DFT results

Within r²SCAN+rVV10 shifted to the HSE06 gap, Cl6MgZr in P-31c, No. 163 is found to have a long-wavelength limit of the optical refractive index n∞ of 1.84, an ion-clamped dielectric constant of 3.40, a real refractive index (589 nm) of 1.89, a long-wavelength Δn of 0.023, a Δn at 589 nm of 0.025 and a reciprocal dispersive power of 26.
Within r²SCAN+rVV10 shifted to the HSE06 gap, C14H10F6N6 in C2/c, No. 15 is found to have a long-wavelength limit of the optical refractive index n∞ of 1.73, an ion-clamped dielectric constant of 2.98, a real refractive index (589 nm) of 1.77, a long-wavelength Δn of 0.342, a Δn at 589 nm of 0.394 and a reciprocal dispersive power of 22.
C14H17BrCl2N2S in P-1, No. 2 was studied in r²SCAN+rVV10 shifted to the HSE06 gap, where its long-wavelength limit of the optical refractive index n∞ equals 1.76, its ion-clamped dielectric constant equals 3.09, its real refractive index (589 nm) equals 1.80, its long-wavelength Δn equals 0.184, its Δn at 589 nm equals 0.202 and its reciprocal dispersive power equals 26.
Within r²SCAN+rVV10 shifted to the HSE06 gap, NiGa2S4 in P-3m1 is found to have a long-wavelength limit of the optical refractive index n∞ of 2.51, an ion-clamped dielectric constant of 6.32, a real refractive index (589 nm) of 2.69, a long-wavelength Δn of 0.067, a Δn at 589 nm of 0.047 and a direct absorption edge (α = 1 μm⁻¹) of 2.64 eV.
Ge6N14Sr17 in P-1, No. 2 was studied in r²SCAN shifted to the HSE06 gap, where its long-wavelength limit of the optical refractive index n∞ equals 2.83, its ion-clamped dielectric constant equals 8.04, its real refractive index (589 nm) equals 2.66, its long-wavelength Δn equals 0.153, its Δn at 589 nm equals 0.734 and its direct absorption edge (α = 1 μm⁻¹) equals 0.93 eV.
CsYP2Se5S2 in C2 was studied in r²SCAN+rVV10 shifted to the HSE06 gap, where its long-wavelength limit of the optical refractive index n∞ equals 2.31, its ion-clamped dielectric constant equals 5.35, its real refractive index (589 nm) equals 2.48, its long-wavelength Δn equals 0.110, its Δn at 589 nm equals 0.193 and its direct absorption edge (α = 1 μm⁻¹) equals 2.67 eV.
C2H8CaO6P2 in C2/c, No. 15 was studied in r²SCAN+rVV10 shifted to the HSE06 gap, where its long-wavelength limit of the optical refractive index n∞ equals 1.56, its ion-clamped dielectric constant equals 2.45, its real refractive index (589 nm) equals 1.57, its long-wavelength Δn equals 0.022, its Δn at 589 nm equals 0.022 and its reciprocal dispersive power equals 76.
Within r²SCAN+rVV10 shifted to the HSE06 gap, C2H6Cl4STe in P21/c is found to have a long-wavelength limit of the optical refractive index n∞ of 2.06, an ion-clamped dielectric constant of 4.23, a real refractive index (589 nm) of 2.18, a long-wavelength Δn of 0.097, a Δn at 589 nm of 0.151 and a reciprocal dispersive power of 10.
Within r²SCAN+rVV10 shifted to the HSE06 gap, Li2Se4Tl2U in C2/m, No. 12 is found to have a long-wavelength limit of the optical refractive index n∞ of 2.48, an ion-clamped dielectric constant of 6.14, a real refractive index (589 nm) of 2.62, a long-wavelength Δn of 0.063, a Δn at 589 nm of 0.113 and a direct absorption edge (α = 1 μm⁻¹) of 2.64 eV.
Within r²SCAN shifted to the HSE06 gap + SOC, BaNa2O7Pa2 in I4/mmm, No. 139 is found to have a long-wavelength limit of the optical refractive index n∞ of 1.87, an ion-clamped dielectric constant of 3.50, a real refractive index (589 nm) of 1.90, a long-wavelength Δn of 0.039, a Δn at 589 nm of 0.039 and a reciprocal dispersive power of 38.
Within r²SCAN shifted to the HSE06 gap, K3PaS6V2 in C2/m, No. 12 is found to have a long-wavelength limit of the optical refractive index n∞ of 2.35, an ion-clamped dielectric constant of 5.54, a real refractive index (589 nm) of 2.60, a long-wavelength Δn of 0.282, a Δn at 589 nm of 0.483 and a direct absorption edge (α = 1 μm⁻¹) of 2.45 eV.
Within r²SCAN shifted to the HSE06 gap, F6SnSr in R-3m, No. 166 is found to have a long-wavelength limit of the optical refractive index n∞ of 1.48, an ion-clamped dielectric constant of 2.20, a real refractive index (589 nm) of 1.49, a long-wavelength Δn of 0.027, a Δn at 589 nm of 0.028 and a reciprocal dispersive power of 92.